Simulation summary

| Formula | System | Functional | Remark | Result |
|---|---|---|---|---|
| In-Ga-Zn oxide (amorphous, 1:4:1 metal atomic ratio) | Ga atom (bonded to 4 O at 1.79 to 1.96 Å), pristine, quenched model 7 | r²SCAN with semicore states | such values missed their lab check; a learned potential made the glass | ⁷¹Ga quadrupolar coupling constant C_Q 31.8 MHz |
| O interstitial near the interface between HfO$_2$/SiO$_2$ and Si$_{0.5}$Ge$_{0.5}$(001) strained to Si | depth 0.1 Å into a-SiO$_2$ above interface 1, the upper Si$_{0.5}$Ge$_{0.5}$(001) face, Si coordination 2 at charge 0 and 2 at charge -2 | HSE06 | one site in one model; one charge is only metastable; the defect moves or rebonds away from this site; not converged with the cell's size; this method missed its lab check | optical (vertical) defect level for charge -1 → -2, referenced to the valence band edge of Si$_{0.5}$Ge$_{0.5}$ 1.16 eV; reorganisation energy released in charge state -2 after vertical charge transition from -1 0.20 eV; optical (vertical) defect level for charge -2 → -1, referenced to the valence band edge of Si$_{0.5}$Ge$_{0.5}$ 0.81 eV; reorganisation energy released in charge state -1 after vertical charge transition from -2 0.15 eV; mass-weighted displacement ΔQ between charge states -1 and -2 2.0 amu^½ Å |
| hydroxylated α-Al$_2$O$_3$(0001) termination with 15.3 μ-OH/nm² | O atom (in C2CoO2; bonded to C; one of 2 alike) of the adsorbed product of the step O-H* + CoCp(CO)2 → O-Co(CO)2* + CpH, at a coverage of 0.73/nm² | r²SCAN ΔSCF on r²SCAN+rVV10 geometries | not checked against measurements; the product may have lower forms; less sure, as electrons probably drifted into a level that the hole pulls down | core-level O 1s binding-energy shift (relative to O bonded to C in gaseous CoCp(CO)2) -1.26 eV; final-state (screening) part of the O 1s shift (relative to O bonded to C in gaseous CoCp(CO)2) -0.74 eV |
| interstitial O atom in the vicinity of the a-SiO$_2$/a-InGaZnO$_4$ interface | 1.2 Å into the amorphous InGaZnO4 from interface 1, bonded to 1 In + 1 O at charge +2, bonded to 2 Ga + 1 In at charge -2 | HSE06 | one site in one model | M$_{tot}$ (spin) for charge state +2 2 μB; minimum bond length at the O atom (O–O bond), charge state +2 1.190 Å; q$_{IAO}$(O), charge state +2 0.02 e; Hirshfeld spin population of the most spin-polarized atom, O, charge state +2 0.99 μB |
| O vacancy–H complex near the amorphous Al$_2$O$_3$/bixbyite In$_2$O$_3$(001) interface | 5.2 Å into the a-Al$_2$O$_3$ from interface 1 | HSE06 | one site in one model; one charge is only metastable; the passivant doesn't stay bonded at the defect; the defect moves or rebonds away from this site; includes a wider rearrangement of the stack; its depth differs with its charge; this method missed its lab check | E$_V$-referenced ε(+3/+2) of bixbyite In$_2$O$_3$ 6.09 eV |
| bare Cu(111) | C atom (bonded to 3 H and As; one of 3 alike) of intact adsorbed AsMe3, coverage 1.14 per nm² | r²SCAN ΔSCF on r²SCAN+rVV10 geometries | not checked against measurements | initial-state part of the C 1s shift (relative to C bonded to 3 H and As in gaseous AsMe3, after adding the adsorbate-free surface's work function) 1.56 eV |
| adsorbate-free W (110) facet | Al atom (bonded to 4 W of the surface) of the adsorbed product of the step AlMe* → Al* + Me* (earlier: AlMe3 monomer dissociates at its bond to Me, then the fragment gives Me to the face), at a coverage of 0.88/nm² | PBEsol ΔSCF on r²SCAN+rVV10 geometries | its lab check passed, but had no case like this; its calibration, in a metal, may not carry over; the product may have lower forms | Al 2p3/2 binding energy (referenced to the Fermi level, calibrated to one measured line) 71.83 eV |
| rutile SnO$_2$, clean (110) surface | ordered monolayer of the phosphonic acid C6H7O3P (R-PO(OH)2 → RPO3H* + H*, R = phenyl, H* on a surface anion), grafting density 4.66 molecules/nm², 2 per simulation cell | rev-vdW-DF2 | not checked against measurements; sensitive to the slab's thickness; not every molecule is bonded to the surface; protons moved, so the layer isn't quite the equation's product | energy of reaction per attached molecule starting from the unfunctionalised substrate and the gas (negative if downhill) -2.74 eV; energy change per unit area on reaction of the gas with the uncoated surface (negative if energy is released) -12.8 eV/nm² |